Calculated properties

Calculations on TiCoP (space group Pnma, no. 62) with DFT (r2SCAN) yield a compression modulus of 226 GPa.
With DFT (r2SCAN), we obtain for NiAl14 (space group P4_2/mnm, no. 136) a compression modulus of 96 GPa.
With DFT (r2SCAN), we obtain for ScZr2InN (space group P4/mmm) a compression modulus of 136 GPa.
Calculations on GdOs2B2 (space group Fddd) with DFT (r2SCAN) yield a compression modulus of 209 GPa.
Calculations on NdRh4B4 (space group P4_2/nmc, no. 137) with DFT (r2SCAN) yield a compression modulus of 237 GPa.
Calculations on NdNiSn (space group Pnma, no. 62) with DFT (r2SCAN) yield a compression modulus of 85 GPa.
Calculations on ordered In0.5Al0.5S (space group C2/m, no. 12) with r²SCAN+rVV10 yield a compression modulus of 32 GPa.
Calculations on SrMnAl11 (space group C2/m, no. 12) with DFT (r2SCAN) yield a compression modulus of 72 GPa.
Calculations on CaPdF6 (space group R-3, no. 148) with DFT (r2SCAN) yield a compression modulus of 21 GPa.
Calculations on RbAlAs2O7 (space group P-1, no. 2) with DFT (r2SCAN) yield a compression modulus of 61 GPa.
With r²SCAN+U, we obtain for BaCo2V2O8 (barium cobalt vanadate) (space group I4_1/acd, no. 142) a compression modulus of 97 GPa.
Calculations on FeRu5Al6 (space group Immm, no. 71) with DFT (r2SCAN) yield a compression modulus of 201 GPa.
Calculations on CaAu8Zn2 (space group C2/m, no. 12) with DFT (r2SCAN) yield a compression modulus of 109 GPa.
With DFT (r2SCAN), we obtain for Sr2LaCu2GaO7 (space group Ima2, no. 46) a compression modulus of 125 GPa.
Calculations on Sr8AuAs5 (space group I-4, no. 82) with r²SCAN+rVV10 yield a compression modulus of 39 GPa.
Calculations on Pt3ZnB (space group R-3m, no. 166) with DFT (r2SCAN) yield a compression modulus of 187 GPa.
Calculations on 6H-cadmium iodide (space group P3m1, no. 156) with r²SCAN+rVV10 yield a compression modulus of 19 GPa. Experiment gives CdI2 (phase not stated) a bulk modulus of 17.4 GPa.
Calculations on C8H14O12Zn (space group P-1, no. 2) with r²SCAN+rVV10 yield a compression modulus of 28 GPa.
Calculations on SrPt2Cd4 (space group P4_2/mnm, no. 136) with DFT (r2SCAN) yield a compression modulus of 81 GPa.
With r²SCAN+rVV10, we obtain for BiSbS3 (space group Pnma) a compression modulus of 30 GPa.
With r²SCAN+U+rVV10, we obtain for FeSeCl7 (space group P1, no. 1) a compression modulus of 13 GPa.
Calculations on LaFeNi (space group Imma, no. 74) with DFT (r2SCAN) yield a compression modulus of 86 GPa.
With DFT (r2SCAN), we obtain for TiRu3O8 (space group Immm) a compression modulus of 255 GPa.
With DFT (r2SCAN), we obtain for Y2ScZn3 (space group P4/mmm, no. 123) a compression modulus of 71 GPa.
With DFT (r2SCAN), we obtain for Ti6Ni7Al16 (space group Fm-3m) a compression modulus of 144 GPa.
With r²SCAN+rVV10, we obtain for Sc3SbTe2 (space group Immm) a compression modulus of 69 GPa.
With DFT (r2SCAN), we obtain for YMg15 (space group P-6m2, no. 187) a compression modulus of 40 GPa.
With DFT (r2SCAN), we obtain for Hf2Zr2Pd (space group C2/m, no. 12) a compression modulus of 117 GPa.
With DFT (r2SCAN), we obtain for ScPd5Zn4 (space group P4/mmm) a compression modulus of 148 GPa.
With DFT (r2SCAN), we obtain for ScIn(PO4)2 (space group I-4m2, no. 119) a compression modulus of 167 GPa.
Calculations on IrPtZn2 (space group P4/mmm, no. 123) with DFT (r2SCAN) yield a compression modulus of 216 GPa.
Calculations on Cr (space group Im-3m) with DFT (r2SCAN) yield a compression modulus of 108 GPa. As measured, it has a bulk modulus of 160 GPa (bcc).